Ag3GeF9 (C2/c, #15) by DFT-r2SCAN => 4d-projected electron count per Ag site in the occupied bands 9.5, mean energy of the filled silver 4d states measured from the valence band edge -2.05 eV, 4s-projected electron count per Ge site in the occupied bands 0.5, mean energy of the filled germanium 4s states measured from the valence band edge -9.15 eV, 4p-projected electron count per Ge site in the occupied bands 0.7, mean energy of the filled germanium 4p states measured from the valence band edge -6.35 eV
HfAu6In (C2/m, #12) by DFT-r2SCAN => 5p-projected electron count per In site in the occupied bands 2.5, barycentre of the filled part of the In 5p band referenced to the Fermi energy -4.15 eV
Ba2PrInSe5 (Cmc2_1, #36) by r²SCAN+rVV10 => 4p-projected electron count per Se site in the occupied bands 4.9, mean energy of the filled selenium 4p states measured from the valence band edge -1.50 eV
SrBi3O4Cl3 (I4mm, #107) by r²SCAN+rVV10 => 3p-projected electron count per Cl site in the occupied bands 5.6, mean energy of the filled chlorine 3p states measured from the valence band edge -3.05 eV
Rb3ThF7 (Cm) by DFT-r2SCAN => 4p-projected electron count per Rb site in the occupied bands 6.0, mean energy of the filled rubidium 4p states measured from the valence band edge -6.60 eV, 6d-projected electron count per Th site in the occupied bands 1.1, mean energy of the filled thorium 6d states measured from the valence band edge -1.58 eV, 5f-projected electron count per Th site in the occupied bands 0.6, mean energy of the filled thorium 5f states measured from the valence band edge -0.75 eV
La3BiAs (Pnma, #62) by r²SCAN+rVV10 => 5d-projected electron count per La site in the occupied bands 2.2, barycentre of the filled part of the La 5d band referenced to the Fermi energy -1.98 eV, 4f-projected electron count per La site in the occupied bands 0.1, barycentre of the filled part of the La 4f band referenced to the Fermi energy -1.83 eV, 6s-projected electron count per Bi site in the occupied bands 1.6, barycentre of the filled part of the Bi 6s band referenced to the Fermi energy -10.95 eV
Ta4MoS8 (P6_3/mmc, #194) by DFT-r2SCAN => 5d-projected electron count per Ta site in the occupied bands 4.0, 4d-projected electron count per Mo site in the occupied bands 5.0, barycentre of the filled part of the Mo 4d band referenced to the Fermi energy -3.39 eV, 3p-projected electron count per S site in the occupied bands 4.4, barycentre of the filled part of the S 3p band referenced to the Fermi energy -4.28 eV
C11H7ClO3 (P-1, #2) by r²SCAN+rVV10 => 2p-projected electron count per C site in the occupied bands 2.6, mean energy of the filled carbon 2p states measured from the valence band edge -5.11 eV, 1s-projected electron count per H site in the occupied bands 0.7, mean energy of the filled hydrogen 1s states measured from the valence band edge -5.38 eV, 2p-projected electron count per O site in the occupied bands 4.5, mean energy of the filled oxygen 2p states measured from the valence band edge -3.88 eV
SrMgIrO6 (P312, #149) by DFT-r2SCAN => 5d-projected electron count per Ir site in the occupied bands 5.6, barycentre of the filled part of the Ir 5d band referenced to the Fermi energy -6.56 eV, 2p-projected electron count per O site in the occupied bands 4.9, barycentre of the filled part of the O 2p band referenced to the Fermi energy -2.78 eV
HfTiSb (P4/nmm, #129) by DFT-r2SCAN => 5p-projected electron count per Sb site in the occupied bands 3.7, barycentre of the filled part of the Sb 5p band referenced to the Fermi energy -4.17 eV
K2Pu3O8(SeO3)2 (P-1, #2) by r²SCAN+U => 4p-projected electron count per Se site in the occupied bands 2.1, mean energy of the filled selenium 4p states measured from the valence band edge -4.85 eV, 2p-projected electron count per O site in the occupied bands 4.5, mean energy of the filled oxygen 2p states measured from the valence band edge -2.73 eV
Li3In(BO3)2 (P2_1/c, #14) by DFT-r2SCAN => 5s-projected electron count per In site in the occupied bands 0.5, mean energy of the filled indium 5s states measured from the valence band edge -5.29 eV, 5p-projected electron count per In site in the occupied bands 0.8, mean energy of the filled indium 5p states measured from the valence band edge -3.68 eV, 2p-projected electron count per B site in the occupied bands 1.0, mean energy of the filled boron 2p states measured from the valence band edge -4.18 eV
Y2NiRhO6 (P2_1/c, #14) by r²SCAN+U => 4d-projected electron count per Y site in the occupied bands 1.2, barycentre of the filled part of the Y 4d band referenced to the Fermi energy -3.90 eV, 3d-projected electron count per Ni site in the occupied bands 8.2, barycentre of the filled part of the Ni 3d band referenced to the Fermi energy -3.39 eV, 4d-projected electron count per Rh site in the occupied bands 7.0, barycentre of the filled part of the Rh 4d band referenced to the Fermi energy -3.34 eV
PrAgAs2 (Pnma, #62) by DFT-r2SCAN => 5d-projected electron count per Pr site in the occupied bands 2.1, 4d-projected electron count per Ag site in the occupied bands 9.8, barycentre of the filled part of the Ag 4d band referenced to the Fermi energy -4.70 eV, 4s-projected electron count per As site in the occupied bands 1.6, barycentre of the filled part of the As 4s band referenced to the Fermi energy -10.70 eV, 4p-projected electron count per As site in the occupied bands 3.7
AmIF (P4/nmm, #129) by r²SCAN+rVV10 => 2p-projected electron count per F site in the occupied bands 5.5, mean energy of the filled fluorine 2p states measured from the valence band edge -7.50 eV
BaAg2GeSe4 (I222) by r²SCAN+rVV10 => 4p-projected electron count per Ge site in the occupied bands 2.3, 4p-projected electron count per Se site in the occupied bands 4.8, mean energy of the filled selenium 4p states measured from the valence band edge -3.55 eV
Rb2HgTe2 (Ibam, #72) by r²SCAN+rVV10 => 5p-projected electron count per Te site in the occupied bands 5.1, mean energy of the filled tellurium 5p states measured from the valence band edge -1.14 eV
MnZrF6 (R-3) by r²SCAN+U => 3d-projected electron count per Mn site in the occupied bands 5.1, mean energy of the filled manganese 3d states measured from the valence band edge -1.36 eV, 4d-projected electron count per Zr site in the occupied bands 1.5, mean energy of the filled zirconium 4d states measured from the valence band edge -5.15 eV, 2p-projected electron count per F site in the occupied bands 5.6, mean energy of the filled fluorine 2p states measured from the valence band edge -4.17 eV
KTl2CuCl5 (I4cm, #108) by r²SCAN+U+rVV10 => 3p-projected electron count per K site in the occupied bands 6.0, mean energy of the filled potassium 3p states measured from the valence band edge -12.38 eV, 6s-projected electron count per Tl site in the occupied bands 1.9, mean energy of the filled thallium 6s states measured from the valence band edge -3.19 eV, 6p-projected electron count per Tl site in the occupied bands 0.9, 3d-projected electron count per Cu site in the occupied bands 9.4
FePd6Au (P4/mmm, #123) by DFT-r2SCAN => 3d-projected electron count per Fe site in the occupied bands 6.3, barycentre of the filled part of the Fe 3d band referenced to the Fermi energy -3.98 eV, 4d-projected electron count per Pd site in the occupied bands 9.3, barycentre of the filled part of the Pd 4d band referenced to the Fermi energy -2.65 eV, 5d-projected electron count per Au site in the occupied bands 9.7, barycentre of the filled part of the Au 5d band referenced to the Fermi energy -4.12 eV
NiMnS4 (Imma, #74) by DFT-r2SCAN => 3d-projected electron count per Ni site in the occupied bands 8.4, barycentre of the filled part of the Ni 3d band referenced to the Fermi energy -3.19 eV, 3d-projected electron count per Mn site in the occupied bands 5.2, barycentre of the filled part of the Mn 3d band referenced to the Fermi energy -3.60 eV, 3p-projected electron count per S site in the occupied bands 4.5, barycentre of the filled part of the S 3p band referenced to the Fermi energy -3.42 eV
LiSrInF6 (P312, #149) by DFT-r2SCAN => 5s-projected electron count per In site in the occupied bands 0.4, mean energy of the filled indium 5s states measured from the valence band edge -3.50 eV, 5p-projected electron count per In site in the occupied bands 0.5, mean energy of the filled indium 5p states measured from the valence band edge -2.00 eV, 2p-projected electron count per F site in the occupied bands 5.7, mean energy of the filled fluorine 2p states measured from the valence band edge -0.90 eV
rhombohedral lead phosphate by r²SCAN+rVV10 => 6s-projected electron count per Pb site in the occupied bands 1.9, mean energy of the filled lead 6s states measured from the valence band edge -5.25 eV, 6p-projected electron count per Pb site in the occupied bands 0.8, mean energy of the filled lead 6p states measured from the valence band edge -4.12 eV, 3p-projected electron count per P site in the occupied bands 1.0, mean energy of the filled phosphorus 3p states measured from the valence band edge -5.22 eV
LiYPd2P2 (P-3m1, #164) by DFT-r2SCAN => 4d-projected electron count per Y site in the occupied bands 2.1, barycentre of the filled part of the Y 4d band referenced to the Fermi energy -2.89 eV, 4d-projected electron count per Pd site in the occupied bands 9.3, barycentre of the filled part of the Pd 4d band referenced to the Fermi energy -3.69 eV, 3p-projected electron count per P site in the occupied bands 3.9, barycentre of the filled part of the P 3p band referenced to the Fermi energy -3.81 eV